Simulation summary

CoSi<sub>2</sub> film grown by thermal ALD from sequential Co(CH<sub>2</sub>CHCH<sub>2</sub>)(CO)<sub>3</sub> and SiH<sub>3</sub>Cl exposures, in that order, on Co/Si-terminated CoSi<sub>2</sub>(110), doses: 10 Pa for 2 s then 100 Pa for 10 s, with 5 s purges by a mean-field microkinetic model on optB88-vdW//rev-vdW-DF2 (worse than guessing on published processes) (remark: this model missed its lab check; the model has no sink for the precursor's carbon, so any that stays limits growth; saturation is unsure, as dense layers rebuild the surface; no growth of CoSi2, with solid SiC favoured; that may be false, as this functional puts deposition too far uphill) -> net Co growth per cycle (200 °C) 0.00 atoms/nm², net Si growth per cycle (200 °C) 0.00 atoms/nm², net Co growth per cycle (300 °C) 0.00 atoms/nm², net Si growth per cycle (300 °C) 0.00 atoms/nm²
thermal ALD Co from Co(C5H5)2 and (CH3)2NNH2 on Co(0001) substrates, doses: 10 Pa for 2 s then 100 Pa for 10 s, with 5 s purges by a mean-field microkinetic model on optB88-vdW//rev-vdW-DF2 (worse than guessing on published processes) (remark: this model missed its lab check; the model has no sink for the precursor's carbon, so any that stays limits growth; saturation is unsure, as dense layers rebuild the surface; no growth of Co, with solid C favoured; that may be false, as this functional puts deposition too far uphill) -> net Co growth per cycle (100 °C) 0.00 atoms/nm², net Co growth per cycle (200 °C) 0.00 atoms/nm², net Co growth per cycle (300 °C) 0.00 atoms/nm², net Co growth per cycle (400 °C) 0.00 atoms/nm²